Simulation summary

r2SCAN predicts that a Zn atom (bonded to 5 O; 3.60 Å from the defect) at interstitial H (charge +1; as a hydroxyl; nearest metals Ga at 2.4 Å, In at 2.6 Å, In at 2.8 Å, Zn at 2.9 Å and Ga at 3.1 Å) in amorphous InGaZnO₄ cooled from the melt at 270 K/ps (remark: not checked against measurements; a learned potential made the glass; without the cell's charged background, about 0.2 eV higher per unit of positive charge; with the core hole its sign may differ) has an initial-state contribution to the Zn 1s binding energy shift from the average over Zn atoms in the defect-free film of 0.18 eV and an initial-state Zn 1s core-level binding energy shift relative to the same atom in the defect-free structure of 0.06 eV.